Calculated properties

- Mg4TiSiO8 in F-43m, cubic: LDA+U (remark: doubtful: it includes the strain energy of another functional's geometry) formation energy referenced to the Fd-3m phases of Mg2SiO4 and Mg2TiO4 14.42 meV per atom
- manganese ruthenium silicide (Mn2RuSi) in Pmmm, orthorhombic: DFT (PBEsol) (remark: doubtful) mass density 8.421 g/cc, mean nearest-neighbour distance 2.464 Å, a 2.880 Å, lattice parameter b 4.000 Å, unit-cell parameter c 4.092 Å, ⟨d⟩ from the Ru site to its 8 NNs 2.483 Å
- α-GeTe in R3m, +2.25% shear strain between [0001] and [1-100]: optB88-vdW lowest Γ-point phonon frequency excluding acoustic modes (imaginary reported as negative) 95.37 cm-1
- NaPS3 in Immm, orthorhombic: r²SCAN+SOC formation energy -0.7 eV/atom
- Ca3BPO3 in P63/mmc, hexagonal: r²SCAN+D4 calculated E_gap 3.0 eV
- ordered MgSe0.5S0.5 in P-4m2, tetragonal, superlattice with 1/1 periodicity: r2SCAN meta-GGA cell volume per atom 24 A^3/atom
- VMo5 in Cmmm: HSE03 lowest Γ-point phonon frequency excluding acoustic modes (imaginary reported as negative) 179.0 cm-1
- GaAlPBi in Pmm2: DFT (PBEsol) arithmetic mean of the Voigt and Reuss shear moduli 29.77 GPa, Young's modulus (Voigt–Reuss–Hill average) 76.34 GPa, Poisson's ratio (Voigt–Reuss–Hill average) 0.282, polycrystalline longitudinal sound velocity 4.229 km s⁻¹, isotropic aggregate VS 2.329 km s⁻¹, θD^el 262.7 K
- Co-Pd-Ni compound CoPdNi4 in Cmmm, orthorhombic: PBEsol+DMFT largest long-lived d-shell local moment in the paramagnetic state 1.656 Bohr magnetons, largest instantaneous d-shell moment m_inst 1.893 Bohr magnetons
- Zr-Fe-Rh-Ga compound ZrFeRhGa in F-43m, cubic, biaxially strained by +1.5% in the (001) plane: HSE06 hybrid DFT (remark: doubtful) calculated Eg (direct) 0.716 eV
- ordered Cd0.2Mg0.4Zn0.4S0.4Te0.6 in Cm, monoclinic: SOGGA formation energy referenced to the Cm phases of CdZn4S2Te3 and CdMg4S2Te3 26.01 meV per atom
- Ru-Al compound RuAl in P4/mmm, tetragonal: DFT (PBEsol) near-Fermi-level density of states (DOS, window half-width ≈ 0.4 eV) 0.763 states/eV per atom